Q: What does r2SCAN on r2SCAN+rVV10 geometries give for an F atom (bonded to Hf; accepting an H bond from O) of intact adsorbed HfF4 on a-HfO2 functionalized with OH at 6.7 groups/nm² (coverage 0.84 per nm²) (remark: one small patch, and a learned potential made the glass)?
A: The Bader charge of F (ground state) is -0.72 e, the Bader charge of F (with the core hole, counting its charge) is 0.03 e and the adsorbate's gain of Bader electrons with the core hole (which overstates the charge transfer) is 0.26.

Task: estimate the r2SCAN on r2SCAN+rVV10 geometries result for an F atom (bonded to Mo; F-Mo 1.85 Å) of intact adsorbed MoF6 on clean (0001)-oriented α-Al2O3 surface (coverage 0.73 per nm²) (remark: partly dissociated, with a bond stretched by over 18%; at best metastable, as a reacted form is lower; a bond of the surface opens; less sure, as electrons probably drifted into a level that the hole pulls down; a charge-transfer final state, so the main line may lie higher).
Answer: Bader charge of F (with the core hole, counting its charge) 0.06 e and adsorbate's gain of Bader electrons with the core hole (which overstates the charge transfer) 0.49

Task: estimate the r2SCAN on r2SCAN+rVV10 geometries result for an F atom (bonded to Ga) of intact adsorbed GaF3 on α-cristobalite SiO2(101) with 4.9 Q³ silanols/nm² (coverage 0.61 per nm²).
Answer: Bader charge of F (ground state) -0.70 e, Bader charge of F (with the core hole, counting its charge) 0.06 e and adsorbate's gain of Bader electrons with the core hole (which overstates the charge transfer) 0.10

Q: What does r2SCAN on r2SCAN+rVV10 geometries give for an F atom (in F3S; bonded to S; F-S 1.63 Å; one of 2 alike) of reacted SF4 (split into F3S (on Ru) and F (on Ru)) on bare Ru(0001) surface (coverage 0.99 per nm²) (remark: other products may be lower)?
A: The Bader charge of F (ground state) is -0.65 e, the Bader charge of F (with the core hole, counting its charge) is 0.00 e, the adsorbate's gain of Bader electrons with the core hole (which overstates the charge transfer) is 0.76 and the range of the initial-state F 1s shifts over the like atoms (highest less lowest) is 0.15 eV.